Computed values

Ti2N2ClBr (space group Pmm2), sheet, 1 layer | DFT-LDA (remark: doubtful) | electron affinity χ: 5.9 eV